WC gives rhombohedral Ag2CuSn3 (R-3c) (remark: doubtful: it includes the strain energy of another functional's geometry) a formation energy from the elements of 0.0 eV per atom. PET-OMat-S (machine-learned potential) gives tetragonal GaPt4Sc5 (P4/mmm) (remark: without LO-TO splitting) a highest Γ-point phonon frequency of 273 cm-1. PBEsol+DMFT gives inverse Heusler CoFe2Ge a max. long-lived d moment (PM state) of 2.467 μ_B and a largest instantaneous d-shell magnetic moment of 2.689 μ_B. LDA+U predicts that trigonal BiO8SiSrV (P3) has an average volume per atom of 13 Å^3/atom. SOGGA gives orthorhombic B4CoFe4Pt3 (Amm2) a mean density of states in a window of roughly ±0.4 eV centred on E_F of 0.701 states/eV per atom, a degree of spin polarisation around E_F of -42.43 % and a maximum local spin moment of 2.661 μ_B. hybrid DFT (HSE06) gives rhombohedral As2LiO6Os (R3) a magnetic moment of 0.3 μB per atom. optB88-vdW predicts that monoclinic HfSeTaTe3 (Pm) ((001) biaxial strain, ε = +1%) has a mean density of states in a window of roughly ±0.2 eV centred on E_F of 0.477 states/eV per atom. DFT (r2SCAN) gives Ni9AuBi2 (P4/mmm) a magnetic moment of 0.1 μB per atom. DFT (r2SCAN) predicts that orthorhombic Fe4MnPd4Pt3 (Pmmm) (constrained to the MnFe4Pt3Ni4 lattice) has a magnetic moment of 1.6 μB per atom. DFT (LDA) predicts that rhombohedral Cl2KTl (R-3m) has an elastic stiffness coefficient c33 of 35.04 GPa, an elastic stiffness coefficient c44 of 21.14 GPa, a Poisson's ratio (Voigt–Reuss–Hill average) of 0.333, an aggregate compressional wave velocity V_P of 3.057 km/s, a polycrystalline shear wave velocity of 1.532 km/s and a θ_D from the mean sound velocity of 166.1 K. DFT (r2SCAN) predicts that MnFeGe (P63/mmc) (remark: doubtful) has an average volume per atom of 13 Å^3/atom. hybrid DFT (HSE06) predicts that hexagonal IrNi5 (P-62m) ((0001) biaxial strain, ε = -0.75%) has a magnetic moment of 0.8 μB per atom.